Calculated properties

rev-vdW-DF2//r2SCAN+rVV10 predicts that 4H-SiC(0001) with one H on each top Si atom, after adsorbing 4.1 HF per nm² (0.98 nm² cell) (remark: a rebuilt layer, which a real surface needn't reach; on the hexagonally stacked one of this polytype's two terraces; r2SCAN+rVV10 missed its lab check on level shifts) has a shift of the vacuum level from the unmodified surface (against the potential deep in the slab) of 0.60 eV.